First-principles data

## trigonal B4P3Sb [P3m1]
BEEF-vdW results
lowest optical phonon at the zone centre (negative if imaginary): 106.1 cm⁻¹

## trigonal CoPd2In2 [P3m1]
HSE results
remark: doubtful
lowest optical phonon at the zone centre (negative if imaginary): 84.62 cm⁻¹

## tetragonal Ba4SbAs [P4/mmm]
PET-OMat-S (machine-learned potential) results
lowest optical phonon at the zone centre (negative if imaginary): 38.37 cm⁻¹

## Sr2GaBiO6 [C2/m]
MACE-MPA-0 (machine-learned potential) results
lowest optical phonon at the zone centre (negative if imaginary): 77.80 cm⁻¹

## orthorhombic In2Ga2As3Sb [Amm2], on the lattice of In2Ga2P3Sb
r²SCAN results
lowest optical phonon at the zone centre (negative if imaginary): 24.97 cm⁻¹

## tetragonal AgCuIn2Se4 [I-42m]
PET-OMat-S (machine-learned potential) results
lowest optical phonon at the zone centre (negative if imaginary): 34.96 cm⁻¹
mean lattice thermal conductivity at 300 K: 2.087 W/(m K)
lattice thermal conductivity across the c axis at 300 K: 2.227 W/(m K)
lattice thermal conductivity along the c axis at 300 K: 1.807 W/(m K)
mean lattice thermal conductivity at 300 K with a single isotope of each element: 2.096 W/(m K)

## F [R-3m], at 4 GPa
rVV10 results
lowest optical phonon at the zone centre (negative if imaginary): 62.18 cm⁻¹

## MgCd2Zn2O5 [Imm2]
GGA-PBEsol results
lowest optical phonon at the zone centre (negative if imaginary): 48.89 cm⁻¹

## cubic ScNi4Au [F-43m]
GGA-PBEsol results
lowest optical phonon at the zone centre (negative if imaginary): 118.9 cm⁻¹

## tetragonal Tl2ZnF4 [I4/mmm]
GGA-PBEsol results
lowest optical phonon at the zone centre (negative if imaginary): 32.96 cm⁻¹
mean electronic relative permittivity: 3.663
long-wavelength refractive index (mean over directions): 1.914
birefringence (extraordinary less ordinary index): -0.007

## tetragonal ZrSnO4 [I-4m2], +0.8% biaxial strain in the (001) plane
rigid-ion Morse (force field) results
lowest optical phonon at the zone centre (negative if imaginary): 181.4 cm⁻¹

## triclinic SiAsS [P-1], +1.2% uniaxial strain along [100]
rVV10 results
lowest optical phonon at the zone centre (negative if imaginary): 101.9 cm⁻¹

## cubic MgHfF6 [Fm-3m]
SevenNet-l3i5 (machine-learned potential) results
lowest optical phonon at the zone centre (negative if imaginary): 21.03 cm⁻¹

## orthorhombic Na2GeBr4 [Cmmm]
r²SCAN results
lowest optical phonon at the zone centre (negative if imaginary): -59.38 cm⁻¹
mean electronic relative permittivity: 3.543
long-wavelength refractive index (mean over directions): 1.882

## tetragonal ScB3N4 [P-4m2], on the lattice of AlB3N4
PET-OMat-S (machine-learned potential) results
lowest optical phonon at the zone centre (negative if imaginary): 98.18 cm⁻¹

## orthorhombic As2SiO5 [Cmc21]
HSE results
remark: doubtful: this method may have relaxed the cell to another structure than the given one
lowest optical phonon at the zone centre (negative if imaginary): 27.64 cm⁻¹

## tetragonal MoRu3Ge2 [P4/mmm]
PET-OMAD-S (machine-learned potential) results
lowest optical phonon at the zone centre (negative if imaginary): 87.34 cm⁻¹

## cubic MgNiCuZn [F-43m], at 10 GPa
PET-OMat-S (machine-learned potential) results
lowest optical phonon at the zone centre (negative if imaginary): 160.1 cm⁻¹

## orthorhombic InAl5PAs5 [Pmm2], at 8 GPa
GGA-PBEsol results
lowest optical phonon at the zone centre (negative if imaginary): 41.97 cm⁻¹
mean lattice thermal conductivity at 300 K: 14.32 W/(m K)
mean lattice thermal conductivity at 300 K with a single isotope of each element: 14.33 W/(m K)

## NaRhS2 [P-3m1], -1% uniaxial strain along [11-20]
GGA-PBEsol results
lowest optical phonon at the zone centre (negative if imaginary): 124.2 cm⁻¹

## tetragonal Hg4SSeTe2 [I-42m], +1.2% uniaxial strain along [110]
Stillinger-Weber (force field) results
lowest optical phonon at the zone centre (negative if imaginary): 59.24 cm⁻¹

## tetragonal KZnP [P4/nmm]
GGA-PBEsol results
lowest optical phonon at the zone centre (negative if imaginary): 85.52 cm⁻¹
mean lattice thermal conductivity at 300 K: 4.085 W/(m K)
mean lattice thermal conductivity at 300 K with a single isotope of each element: 4.145 W/(m K)

## CdI2-type HfSe2
rev-vdW-DF2 results
lowest optical phonon at the zone centre (negative if imaginary): 96.99 cm⁻¹

## monoclinic SrW2O6 [C2/m]
HSE results
lowest optical phonon at the zone centre (negative if imaginary): 109.8 cm⁻¹

## rhombohedral Mg2HgO3 [R-3m]
SevenNet-0 (machine-learned potential) results
lowest optical phonon at the zone centre (negative if imaginary): 90.57 cm⁻¹

## tetragonal ZrNbSi2Sb2 [P4mm]
HSE results
lowest optical phonon at the zone centre (negative if imaginary): 114.2 cm⁻¹

## tetragonal Pt4Zn [I4/m]
GGA-PBEsol results
lowest optical phonon at the zone centre (negative if imaginary): 91.69 cm⁻¹

## Zn2Cd4SeTe5 [P3m1], +3% biaxial strain in the (0001) plane
r²SCAN results
lowest optical phonon at the zone centre (negative if imaginary): 21.19 cm⁻¹

## Mg2ScSn [P4/mmm], +1.2% biaxial strain in the (001) plane
SG4 results
lowest optical phonon at the zone centre (negative if imaginary): 143.0 cm⁻¹

## Mg2ScAu [F-43m]
MACE-MPA-0 (machine-learned potential) results
lowest optical phonon at the zone centre (negative if imaginary): 81.58 cm⁻¹

## tetragonal MnFeZn4 [P4/mmm]
HSE results
lowest optical phonon at the zone centre (negative if imaginary): 78.83 cm⁻¹

## trigonal La2SSeH2 [P-3m1]
MACE-MPA-0+D3(BJ) (machine-learned potential) results
lowest optical phonon at the zone centre (negative if imaginary): 88.43 cm⁻¹